| compound | space group | functional | magnetization M [Bohr magnetons per atom] |
|---|---|---|---|
| LiMgNbO₄ | Imma | r²SCANh | 0.00 |
| NaAu₃Ga₄S₈ | C2 | r²SCANh | 0.00 |
| Fe₇Si₃ | R3̄m | r²SCAN | 0.00 |
| Fe₄Co₄BeAl₃Si₄ | P4̄3m | r²SCAN | 0.00 |